{"formula": "alpha-quartz SiO2", "sg": "P3221", "case": "C on Si's site next to interstitial Cu, charge +2, C1 symmetry, local vibrational mode: the 2nd highest of 2", "xc": "PBEsol at r2SCAN's lattice", "remark": "its lab check passed, but had no case like this", "harmonic wavenumber [cm⁻¹]": 1441}
{"formula": "bcc Mo Σ9(114)[1-10] STGB (interstitial C at the boundary)", "case": "one C atom per 0.21 nm² of boundary, pulled along its normal at 0 K with the lateral lattice held, 36-site bicrystal 4.5 Å across at its narrowest with boundaries 14 Å apart", "xc": "PBEsol", "remark": "not checked against measurements", "gain in theoretical tensile strength over the clean boundary (negative if weakened) [%]": 31.3}
{"formula": "methylated silica glass (SiCOH) with equal numbers of methyl groups and Si atoms (simulation cell Si22C22O33H66)", "case": "one CO2 molecule, at one cell's bottleneck, centred 2.23 Å from the nearest atom of the undisturbed glass, closest contact O to H 2.40 Å", "xc": "transition-state theory on r2SCAN+rVV10", "remark": "not checked against measurements; the glass is a bond-switching model; one of the path's saddles is unconfirmed, so the barrier may be too low; uncertain by an order of magnitude or more; a real film may be far more permeable", "base-10 logarithm of the gas permeability of that cell in mol/(m·s·Pa) at 25 °C in the dilute limit": -13.6, "base-10 logarithm of the gas permeability of that cell in mol/(m·s·Pa) at 200 °C in the dilute limit": -13.8, "base-10 logarithm of the gas permeability of that cell in mol/(m·s·Pa) at 400 °C in the dilute limit": -13.8}
{"formula": "a-InGaO (In:Ga = 1:2)", "case": "Ga atom (bonded to 5 O at 1.86 to 2.06 Å) (the lower in coupling of 2 such), defect-free, quenched sample 1", "xc": "LAK on r2SCAN geometries", "remark": "such values missed their lab check; a learned potential made the glass", "⁷¹Ga NMR quadrupolar coupling parameter C_Q [MHz]": -21.8}
{"formula": "melt-quenched amorphous InGaZnO4 (quench rate 270 K/ps)", "case": "O atom (bonded to 1 Ga and 2 Zn; 3.60 Å from the defect) at interstitial H (charge +1; as a hydroxyl; nearest metals Ga at 2.5 Å, Ga at 2.6 Å, Ga at 2.7 Å, In at 2.8 Å and Zn at 2.8 Å)", "xc": "LAK on r2SCAN geometries", "remark": "such values missed their lab check; a learned potential made the glass", "nuclear quadrupole coupling constant C_Q of ¹⁷O [MHz]": 3.62}
{"formula": "hydroxylated monoclinic HfO2(-111) surface (2.3 terminal OH/nm², 2.3 bridging OH/nm²)", "case": "C atom (in C6H16HfN2; bonded to 3 H and N; C-N 1.45 Å) of the adsorbed product of the step O-H* + O-Hf(NEtMe)3* → (O)2Hf(NEtMe)2* + HNEtMe (earlier: Hf(NEtMe)4 binds at O-H and loses NEtMe as HNEtMe), coverage 0.76 per nm²", "xc": "r2SCAN+rVV10", "remark": "the product may have lower forms", "smallest bonded C–H distance [Å]": 1.09, "maximum C–H bond length [Å]": 1.10, "height above the topmost non-hydrogen atom of the adsorbate-free surface [Å]": 3.3}
{"formula": "GaAs (gallium(III) arsenide)", "case": "Ga-site vacancy next to a N substitutional on As, charge -1, spin 1, about Cs symmetry, nucleus: As with 3 Ga at 2.44 to 2.47 Å, 3.61 Å from the atom with the most spin", "xc": "r2SCAN on HSE06 geometries", "eQV_zz/h at the ⁷⁵As nucleus [MHz]": 39.2, "net unpaired spin inside the atomic Voronoi polyhedron [electrons]": 0.240}
{"formula": "rutile TiO2 with 2 Ca for Ti and 2 O vacancies in 8 formula units", "case": "lowest arrangement found, stress-free, space group Amm2, the ideal rutile cell's axes a ≤ b, single domain at 0 K and fixed strain", "xc": "PBEsol", "remark": "the same calculation in r2SCAN+rVV10 missed its lab check; the rutile cell is probably only metastable; the rutile cell is partly reconstructed; its symmetry isn't settled; undoped rutile TiO2 comes out much too soft", "average static dielectric constant": 23.5, "static κ along the a axis": 20.2, "static permittivity εb": 20.2, "static dielectric constant along c": 30.0}
{"formula": "the gas-phase protolysis NbCl5 + H2O2 → Nb(OOH)Cl4 + HCl", "xc": "PBE0-D3(BJ)//ωB97X-D3(BJ)", "remark": "the same calculation in ωB97M-V missed its lab check on transition metals' reaction enthalpies", "ΔH_rxn at 298 K [kJ mol⁻¹]": -19.2}
{"formula": "beta-Ga2O3", "sg": "C2/m", "case": "B on Ga's site, tetrahedral Ga site, neutral, B relaxed off the site, 1e20 defects/cm³, averaged over directions", "xc": "PBEsol (partly with r2SCAN force constants) + T-matrix and Boltzmann transport", "remark": "the same calculation in r2SCAN missed its lab check", "κL (300 K, boundary MFP 20 nm) [W/m·K]": 5.13, "κL (300 K, boundary MFP 100 nm) [W/m·K]": 8.05, "κL (300 K, boundary MFP 1000 nm) [W/m·K]": 11.9}
{"formula": "6-atom Mo nucleus on an Al(111) substrate", "case": "unreacted with the surface", "xc": "PBEsol", "remark": "the same calculation in r2SCAN+rVV10 missed its lab check; rests on an intact structure that is metastable against reacting with the surface", "energy of the heaped or upright form less the flat-lying form [eV]": -0.51}
{"formula": "a-InGaZnO (In:Ga:Zn = 1:4:1)", "case": "O atom (bonded to 4 Ga; 3.12 Å from the defect) at interstitial H (charge +1; as a hydroxyl; nearest metals Ga at 2.4 Å, Ga at 2.5 Å, Ga at 2.6 Å, Ga at 2.6 Å and In at 2.7 Å)", "xc": "LAK on r2SCAN geometries", "remark": "such values missed their lab check; a learned potential made the glass", "nuclear quadrupole coupling constant C_Q of ¹⁷O [MHz]": -2.24}